We ran r2SCAN on the (100) surface of Sr2PdIrO6 in C2/m (ending in Sr over O) and found that its outward relaxation of surface Sr atoms relative to the slab center is -0.51 Å. We ran r2SCAN on the (2-21) surface of Na4SnO4 in P-1 (ending in NaO (out of Na4SnO4) over Na3SnO3 (out of Na4SnO4) and Na4SnO4) and found that its outward relaxation of surface O atoms relative to the slab center is -0.07 Å. We ran HSE06 on a beryllium dopant on a gallium site paired with a cadmium dopant on a gallium site in hexagonal gallium nitride and found that its total magnetisation (charge state -1) is 1 μB and its total magnetisation (charge state -2) is 0 μB. We ran r2SCAN on the PdBa₂O₂F₂ (101) surface in I4/mmm (top layer a half-occupied layer of PdO, then F) and found that its E_surf is 0.6 J m⁻².